Computed values

Task: estimate the PBEsol ΔSCF on r²SCAN+rVV10 geometries result for a Hf atom (bonded to 12 C) of intact adsorbed HfCp2Me2 on clean Ru(0001) surface (coverage 0.99 per nm²) (remark: not checked against measurements; at best metastable, as a reacted form is lower; a charge-transfer final state, so the main line may lie higher; less sure for a transition metal in a compound).
Answer: core-level Hf 4f7/2 binding-energy shift (relative to Hf bonded to 12 C in gaseous HfCp2Me2, after adding the adsorbate-free surface's work function) -0.05 eV

Q: What does transition-state theory on CCSD(T)//PBE0-D3(BJ) give for the gas-phase reaction Zr(iBu)Cl3 → ZrHCl3 + Me2C=CH2 (remark: not checked against measurements; the saddle lies below the separated products)?
A: The log10 k∞ (s⁻¹) at 200 °C is 1.7, the log10 k∞ (s⁻¹) at 300 °C is 3.7 and the log10 k∞ (s⁻¹) at 400 °C is 5.2.

Q: What does r²SCAN on r²SCAN+rVV10 geometries give for an S atom (in SH; bonded to H, and to 2 Zn of the surface) of reacted H2S (split into SH (on Zn) and H (on O)) on bare amorphous InGaZnO4 (coverage 0.86 per nm²) (remark: one small patch, and a learned potential made the glass; other products may be lower)?
A: The Q_Bader of S (ground state) is -0.38 e, the Bader charge of S with the core hole (hole charge included) is -0.28 e and the extra electrons in the adsorbate's Bader volumes with the core hole relative to the ground state (overestimate of charge transfer) is 0.39.

Q: What does transition-state theory on ωB97M-V//r²SCAN+rVV10 give for the reaction MoOF5* + H2 → MoHF5(OH)* on amorphous Al2O3 with 7.2 OH per nm², carrying the product of MoF6 → MoF5* + F* (with one of the surface's O pulled off it and onto the Mo in the product's settled form, so that the unit has no bond to the surface) (1.11 nm² cell, gas at 10 Pa) (remark: not checked against measurements; one patch of a glass that a learned potential made; the precursor's own reaction is doubtful; the slab has a lower form; with estimated vibrations)?
A: The log10(k/s⁻¹) from the adsorbed state at 250 °C is -13.2.

Task: estimate the r²SCAN result for YPd2Ga (Pnma) (r2SCAN structure, axes c < b < a).
Answer: ρ₀λ product along a (constant mean free path approximation) 21.4 ×10⁻¹⁶ Ω m², (ρ₀λ)_b, constant mean free path 11.2 ×10⁻¹⁶ Ω m², ρ₀λ product along c (constant mean free path approximation) 22.3 ×10⁻¹⁶ Ω m² and resistivity scaling figure of merit ρλ (constant-λ approximation, from orientation-averaged σ) 16.6 ×10⁻¹⁶ Ω m²

Task: estimate the PBEsol result for polar o-ZrO₂ with 12.5% of the cations replaced by Ce ((001) film at +2% biaxial strain, one quasi-random Zr28Ce4O64 cell) (remark: not checked against measurements).
Answer: average clamped static dielectric constant 32.3, κ along the surface normal of the film (static, fixed strain) 34.6, tr(ε_∞)/3 5.83, ε_11^S (static, a = long axis) 26.2, ε_b at fixed strain (static) 36.0 and polar-axis (c) static dielectric constant, strain-clamped 34.6

Q: What does r²SCAN give for H_i defect in amorphous In-Ga-Zn oxide, cation ratio In:Ga:Zn = 2:1:3 (charge -1, with H bonded to Zn at 1.67 Å, Ga at 1.81 Å, and 2.37 Å from the nearest O) (remark: a learned potential made the glass; this method's wavenumbers just missed their lab check)?
A: The maximum harmonic vibrational wavenumber of H is 1622 cm^-1 and the Bader charge on H is -0.49 e.

Task: estimate the B2GP-PLYP-D3(BJ)//ωB97X-D3(BJ) result for F⁺ fragment ion production via e⁻ + SiFI₃ → SiI₃ + F⁺ + 2e⁻ in the gas phase (remark: not checked against measurements).
Answer: E_th (thermochemical, 0 K) 23.41 eV